HfZrO4 (space group Pc), N in an interstitial position (N_i), spin magnetic moments of 1 and 0 μB in charge states -2 and -3, respectively by HSE06 hybrid DFT (remark: one charge is never the lowest (negative U); the same atoms are lower as another defect) => transition level ε(−3/−2) measured from the VBM 2.76 eV, transition level ε(−3/−2) measured down from the CBM 2.86 eV
Mg3CdTe4 (space group P-43m), Cr on Mg's site, an ordered alloy by r2SCAN+rVV10 with HSE06 band edges (remark: spin-orbit coupling matters here, and is left out; less sure for a partly filled d or f shell; the host's gap may be too narrow; this method missed its lab check) => transition level ε(0/+1) measured from the VBM 0.73 eV, transition level ε(0/+1) measured down from the CBM 2.02 eV, transition level ε(−1/0) measured from the VBM 1.88 eV, transition level ε(−1/0) measured down from the CBM 0.87 eV
monoclinic ZrO2 (space group P2_1/c), substitutional Ta on the Zr site neighboring substitutional Ca on the Zr site (TaZr–CaZr), energetically preferred configuration in each charge state by r2SCAN meta-GGA (remark: its two charges lie on unlike sites or axes; one charge would lose its carrier to a band; not checked against measurements) => transition level ε(−2/−1) measured from the VBM 4.21 eV, pressure dependence of the (-1/-2) level above EV, d(ET − EV)/dP 13 meV/GPa, d(EC − ET)/dp, -1/-2 level -12 meV/GPa
Si2CN4 (space group Aea2), Ga on C's site by DD-RSH-CAM (remark: this method missed its lab check) => transition level ε(−1/0) measured from the VBM 2.73 eV, transition level ε(−1/0) measured down from the CBM 4.73 eV
Si, Pt substitutional neighboring a B substitutional (PtSi–BSi), energetically preferred configuration in each charge state by r2SCAN meta-GGA => transition level ε(−1/0) measured from the VBM 0.57 eV, pressure dependence of the (0/-1) level above EV, d(ET − EV)/dP -8 meV/GPa, d(EC − ET)/dp, 0/-1 level -9 meV/GPa
single Se adatom on a freestanding 1T-ZrSe2 monolayer by dielectric-dependent range-separated hybrid r2SCAN (remark: one charge is never the lowest in HSE06 (negative U); such values missed their lab check) => transition level ε(−2/−1) measured from the VBM 1.45 eV, transition level ε(−2/−1) measured down from the CBM 0.38 eV
amorphous HfSiO4 with one added Ag atom, ground-state site in each structural model, averaged over models by HSE06 on r2SCAN geometries (remark: not checked against measurements; a learned potential made the glass) => transition level ε(+1/+2) measured from the VBM 0.63 eV, transition level ε(−1/+1) measured from the VBM 4.38 eV
GaSb, substitutional Cu on the Ga site (CuGa), energetically preferred configuration in each charge state by r2SCAN meta-GGA (remark: not checked against measurements) => transition level ε(−2/−1) measured from the VBM 0.14 eV, pressure dependence of the (-1/-2) level above EV, d(ET − EV)/dP 5 meV/GPa, d(EC − ET)/dp, -1/-2 level 136 meV/GPa
CuAu-type InGaAs2, substitutional Cr on the Ga site (CrGa), ordered alloy, lowest-energy configuration for each charge state by r2SCAN meta-GGA (remark: one charge would lose its carrier to a band; not checked against measurements) => transition level ε(−1/0) measured from the VBM 0.45 eV, pressure dependence of the (0/-1) level above EV, d(ET − EV)/dP 13 meV/GPa, d(EC − ET)/dp, 0/-1 level 83 meV/GPa
GaAlSb2 (space group P-4m2), interstitial As, an ordered alloy by HSE06 hybrid DFT (remark: a lower state may be missing; spin-orbit coupling matters here, and is left out; this method missed its lab check) => transition level ε(−1/+1) measured from the VBM 0.53 eV, transition level ε(−1/+1) measured down from the CBM 0.57 eV
Ga7AlAs8 (space group F-43m), substitutional Sr on the Ga site (SrGa), site 24g of an ordered alloy, 4 As neighbours, ⟨d⟩ = 2.46 Å by HSE06 hybrid DFT (remark: spin-orbit coupling matters here, and is left out; may be too deep; not checked against measurements) => transition level ε(−1/0) measured from the VBM 0.40 eV, transition level ε(−1/0) measured down from the CBM 1.08 eV
sinoite (Si2N2O), substitutional vanadium on the Si site, spin magnetic moments of 1 and 2 μB in charge states 0 and -1, respectively by HISS (remark: this method missed its lab check) => transition level ε(−1/0) measured from the VBM 3.43 eV, transition level ε(−1/0) measured down from the CBM 4.00 eV
wurtzite GaN (space group P63mc), S on N's site next to interstitial H, net spin 1 μB at charge +1 and 0 μB at charge 0, in a metastable form at charge +1 by r2SCAN meta-GGA (remark: one charge is never the lowest (negative U); the pair isn't bound at some charges; this method missed its lab check) => transition level ε(0/+1) measured from the VBM 0.79 eV, transition level ε(0/+1) measured down from the CBM 1.58 eV
Al8SbAs7 (space group F-43m), substitutional Mo on the Al site (MoAl), ordered alloy, 16e site, first shell of 3 As and 1 Sb atoms, mean neighbour distance 2.49 Å by r2SCAN with HSE06 band edges (remark: less sure for a partly filled d or f shell) => transition level ε(0/+1) measured from the VBM 1.13 eV, transition level ε(0/+1) measured down from the CBM 0.53 eV
wurtzite AlN (space group P63mc), Hf on Al's site next to a vacancy of N, in its lowest form at each charge by DD-r2SCAN (remark: not checked against measurements) => transition level ε(−1/0) measured from the VBM 4.90 eV, pressure dependence of the (0/-1) level above EV, d(ET − EV)/dP 8 meV/GPa, d(EC − ET)/dp, 0/-1 level 36 meV/GPa
Al2SbAs (space group P-4m2), substitutional B on the As site (BAs), atomically ordered alloy by DD-RSH-CAM (remark: spin-orbit coupling matters here, and is left out; may be too deep) => transition level ε(−1/0) measured from the VBM 0.30 eV, transition level ε(−1/0) measured down from the CBM 1.12 eV, transition level ε(−2/−1) measured from the VBM 0.57 eV, transition level ε(−2/−1) measured down from the CBM 0.85 eV